{"compound": "monoclinic HfO2", "space_group": "P21/c", "system": "interstitial Ir, net spin 0 μB at charge +3 and 1 μB at charge +2", "method": "DD-r²SCAN", "remark": "a lower electronic state was found; the host also self-traps holes; from an extrapolated curve; such barriers missed their lab check, and real ones can be far lower", "classical hole capture barrier at charge +2 from the configuration coordinate diagram [eV]": 0.02}
{"compound": "4H-silicon carbide", "system": "B(i) center, N↑ − N↓ equivalent to 0 μB at q = +1 and 1 μB at q = 0, higher-lying local minimum at q = +1", "method": "HSE06", "remark": "one charge is never the lowest (negative U); such barriers missed their lab check, and real ones can be far lower", "ΔE_b for electron capture, q = +1 (classical, from potential energy curves along the configuration coordinate) [eV]": 0.49, "activation barrier for capture of an electron at charge +1, Marcus model [eV]": 0.18, "Marcus barrier for hole capture in charge state 0 [eV]": 1.18}
{"compound": "β-Si3N4", "space_group": "P63/m", "system": "Si on N's site, on the N site with 3 Si neighbours at a mean 1.74 Å, net spin 1 μB at charge 0 and 0 μB at charge -1, in a metastable form at charge 0", "method": "DD-r²SCAN", "remark": "one charge is never the lowest (negative U); from an extrapolated curve; such barriers missed their lab check, and real ones can be far lower", "classical hole capture barrier at charge -1 from the configuration coordinate diagram [eV]": 1.55}
{"compound": "β-gallium oxide", "system": "C(O) center, O site type: 3 × Ga at mean 1.91 Å, spin polarization 0 μB at q = +2 and 1 μB at q = +1, metastable minimum used for q = +1", "method": "r²SCAN", "remark": "one charge is never the lowest (negative U); the host also self-traps holes; such barriers missed their lab check, and real ones can be far lower", "classical hole capture barrier at charge +1 from the configuration coordinate diagram [eV]": 0.06, "Marcus barrier for hole capture in charge state +1 [eV]": 0.07}
{"compound": "diamond cubic Si", "space_group": "Fd-3m", "system": "Ga on Si's site next to Pt on Si's site, net spin 1 μB at charge 0 and 0 μB at charge -1", "method": "DD-r²SCAN", "remark": "the spin is unsure; from an extrapolated curve; such barriers missed their lab check, and real ones can be far lower", "ΔE_b for electron capture, q = 0 (classical, from potential energy curves along the configuration coordinate) [eV]": 0.07}
{"compound": "wurtzite GaN", "space_group": "P63mc", "system": "interstitial Rh, net spin 2 μB at charge +1 and 1 μB at charge 0", "method": "DD-r²SCAN", "remark": "one vibration describes it poorly; such barriers missed their lab check, and real ones can be far lower", "ΔE_b for electron capture, q = +1 (classical, from potential energy curves along the configuration coordinate) [eV]": 0.16}
{"compound": "α-quartz silica", "space_group": "No. 154", "system": "Ag(i) center, spin magnetic moments of 0 and 1 μB in charge states +1 and 0, respectively", "method": "HISS", "remark": "one charge is never the lowest (negative U); one vibration describes it poorly; from an extrapolated curve; such barriers missed their lab check, and real ones can be far lower", "ΔE_b for electron capture, q = +1 (classical, from potential energy curves along the configuration coordinate) [eV]": 0.14}